1. ScNbN2Cl2 [No. 187]: PBEsol electronic density of states near the Fermi level (within about 0.2 eV) 0.731 states/eV per atom